Computed values

Task: estimate the HSE06 on r2SCAN geometries result for an O atom (bonded to 1 In and 3 Zn; 2.81 Å from the defect) at an O vacancy (charge +2; the missing O was bonded to 1 In, 1 Ga and 1 Zn; nearest metals In at 1.8 Å, Zn at 2.1 Å, Ga at 2.5 Å, Zn at 2.8 Å and Zn at 3.1 Å) in underdense amorphous InGaZnO4 of density 5.24 g/cm³ (remark: such values missed their lab check; a learned potential made the glass; includes a lasting rearrangement of the glass).
Answer: NQCC C_Q for ¹⁷O 1.84 MHz